DFT results

Compound	System	Theory	Calculated minimum direct band gap [eV]
stannite Cu2HgSiTe4	external pressure of 3 GPa	GW (G₀W₀@r²SCAN)	0.805